Task: estimate the RPBE//rev-vdW-DF2 result for the reaction AlI3* → AlI2* + I* on Al/Rh-terminated RhAl(110) precovered with 15.8 Rh per nm² (1.01 nm² cell) (remark: the surface itself rearranges; a bond is so stretched that an adsorbate may be little more than its pieces; an adsorbed state may be short-lived; it may split as it lands; a ligand has nearly left the adsorbed molecule).
Answer: activation energy (E_a) relative to the adsorbed reactant state 0.26 eV

Task: estimate the B3LYP-D4/C-PCM result for the wet-etch step in which OH⁻, with N(CH3)4⁺ present, breaks the Si-Si bond of SiF-Si at a corner of a ten-atom silicon cluster terminated by H (cluster model of the (111) Si face), in aqueous solution (3 further explicit waters, etchant at 1 mol/L, its parts already together, associative path) (remark: this method missed its lab check).
Answer: increase in Gibbs energy at 25 °C across the pair of points setting the barrier in ωB97M-V 52.0 kJ mol⁻¹

Task: estimate the rev-vdW-DF2 result for an adlayer of Cp on Al-terminated D023-ZrAl3(110) (1.47 nm² cell) (remark: not checked against measurements).
Answer: mean energy of formation per adsorbate from CH4(g) and H2(g) at 4.8 per nm² 5.63 eV

Q: What does HSE06 (partly with r2SCAN force constants) + T-matrix and Boltzmann transport give for a Co-for-Al substitution in AlN (charge +1, 5 unpaired electrons, no free-carrier scattering, 1e20 defects/cm³, averaged over directions) (remark: the same calculation in r2SCAN missed its lab check on dopants that give free carriers; the defect's scattering is probably a little low; leaves out scattering by the defect's spin or reorientation)?
A: The phonon thermal conductivity at 300 K with defect-induced force-constant changes but no mass difference is 285 W m⁻¹ K⁻¹.

Q: What does LAK on r2SCAN geometries give for an O atom (bonded to 2 In and 2 Zn; 2.81 Å from the defect) at an O vacancy holding one H (charge -1; as H on metal; the missing O was bonded to 2 In and 2 Zn; nearest metals Zn at 1.8 Å, In at 1.9 Å, In at 1.9 Å, Zn at 2.5 Å and Zn at 3.1 Å) in amorphous InGaZnO_x (In/Ga/Zn molar ratio 5/1/6) (remark: such values missed their lab check; a learned potential made the glass; the structure isn't a minimum in HSE06; metals trap two of the electrons, and in HSE06 such forms are almost never as stable as charge +1)?
A: The oxygen-17 quadrupolar coupling C_Q is 1.61 MHz.

Task: estimate the r2SCAN+rVV10 result for the band of the symmetric Ru-C stretch of CH bonded to two C and Ru (one mode per cell) at the reacting site after the step RuCp2 → Ru(C5H5)* + C5H5* on bare Ir(111) (1.0 nm² cell) (remark: not checked against measurements; the product may have lower forms).
Answer: out-of-plane IR intensity per cell 1.0 km/mol

Task: estimate the PW6B95-D3(BJ)//ωB97X-D3(BJ) result for the product complex of the gas-phase protolysis Co(EtCp)2 + HCl → Co(EtCp)Cl + EtCpH (doublet; EtCpH: 1-ethylcyclopentadiene) (remark: not checked against measurements).
Answer: enthalpy relative to the separated reactants at 298 K -20.0 kJ mol⁻¹

Q: What does r²SCAN give for an interstitial H atom next to a Ge vacancy in rutile GeO2 (charge -3, Cs symmetry, local vibrational mode: the 2nd highest of 2, a bend or wag of H across its bond to O)?
A: The ω_harm is 1220 cm⁻¹, the harmonic LVM frequency ω after D-for-H substitution at the defect is 940 cm⁻¹ and the harmonic vibrational frequency with ¹⁸O substituted for ¹⁶O at an O site 0.99 Å from the defect H atom is 1213 cm⁻¹.

Task: estimate the RPBE on rescaled r2SCAN geometries result for an additional Br atom in a-Ti42Si8N50 (in one cell, at the most stable site, with nearby atoms Ti 2.50, Ti 2.60, Ti 2.71, Ti 2.84, Ti 3.12 Å away, without zero-point energy) (remark: not checked against measurements; a site's energy may be too low, if the glass itself settled; a most stable site has a host atom moved to another place, and a lower one may have been missed; a learned potential made the glass).
Answer: solution energy E_s per dissolved atom at the energetically preferred site, from Br2 gas -0.64 eV

Task: estimate the LAK on r2SCAN geometries result for an In atom (bonded to 5 O; 2.93 Å from the defect) at interstitial H (charge -1; as a hydroxyl; nearest metals Zn at 2.6 Å, In at 2.9 Å, In at 2.9 Å, Ga at 3.0 Å and In at 3.1 Å) in amorphous InGaZnO_x (In/Ga/Zn molar ratio 3/1/1) (remark: such values missed their lab check, which had only other elements; a learned potential made the glass; it may ionize in a larger cell; metals trap two of the electrons, and in HSE06 such forms are almost never as stable as charge +1).
Answer: C_Q(¹¹⁵In) -145 MHz

Q: What does rev-vdW-DF2 give for 6-layer WS2 film, AbA–CaC–BcB–CaC–AbA–BcB stacked from the bottom (sites lettered from the bottom, anions in capitals) (remark: not checked against measurements)?
A: The avg. ESP at layer 2 atoms minus avg. ESP at layer 1 atoms (bottom-up numbering) is 68.8 mV, the avg. ESP at layer 3 atoms minus avg. ESP at layer 2 atoms (bottom-up numbering) is 60.8 mV, the avg. ESP at layer 4 atoms minus avg. ESP at layer 3 atoms (bottom-up numbering) is -60.7 mV, the avg. ESP at layer 5 atoms minus avg. ESP at layer 4 atoms (bottom-up numbering) is -61.2 mV and the avg. ESP at layer 6 atoms minus avg. ESP at layer 5 atoms (bottom-up numbering) is -68.8 mV.

Task: estimate the r2SCAN on HSE06 geometries result for an O vacancy next to a Ca-for-Hf substitution in m-HfO2 (charge -1, spin 1/2, on the O site with 3 Hf at a mean 2.08 Å, about C1 symmetry, nucleus: O with 3 Hf at 2.04 to 2.18 Å, 3.73 Å from the atom with the most spin) (remark: in a test radical the isotropic part was over 25% off the all-electron value).
Answer: ¹⁷O isotropic hyperfine coupling constant -9.16 MHz and axial component of the ¹⁷O hyperfine tensor, (A∥ − A_iso)/2 -1.71 MHz

Task: estimate the r²SCAN result for O interstitial near the Si(001) interface with SiO2 (0.4 Å into the Si from interface 1, bonded to 2 Si at charge +2, bonded to 2 Si at charge -2) (remark: one site in one model; includes a wider rearrangement of the stack; its rebonding leaves an atom further out short of a bond; the defect moves or rebonds away from this site; its depth differs with its charge; the same calculation in HSE06 missed its lab check).
Answer: effective correlation energy U (negative for negative-U behavior), charge state 0 5.54 eV

Task: estimate the HSE result for an O atom (bonded to 2 Al at 1.71 to 1.77 Å with an angle of 111°; 4.7 Å from the defect's centre; 3.1 Å into the amorphous Al2O3 from the interface at the Si face (0001) of 4H-SiC) at interstitial H (charge -1; 2.9 Å into the amorphous Al2O3 from the interface at the Si face (0001) of 4H-SiC) in a stack of Al2O3 on 4H-SiC(0001) (remark: one small model of the interface; includes a wider rearrangement of the stack).
Answer: q_O (IAO, ground state) -0.94 e

Task: estimate the PBEsol ΔSCF on HSE06+D3(BJ) geometries result for a W atom (bonded to 1 H at 1.86 Å and 5 Se at 2.47 to 2.57 Å; bonded to the added H; 3.2 Å into the monolayer WSe2 from the other interface) at a Se vacancy with added 2 H (charge 0; 2.0 Å into the monolayer WSe2 from the interface) in a stack of amorphous HfO2 on monolayer WSe2 (remark: atoms' shifts narrowly missed their lab check; one small model of the interface).
Answer: W 4f chemical shift relative to the same atom in the absence of the defect 0.07 eV, W 4f binding-energy shift excluding final-state screening, vs. the same atom with no defect 0.09 eV and W 4f chemical shift due to final-state effects, relative to the same atom in the defect-free system -0.02 eV

Task: estimate the PBEsol on rescaled r2SCAN geometries result for a freestanding 1.19-nm-thick (110)-oriented thin film of ScAl (space group Pm-3m, no. 221) (5 atomic layers) (remark: this method missed its lab check on elements' work functions).
Answer: Φ 3.81 eV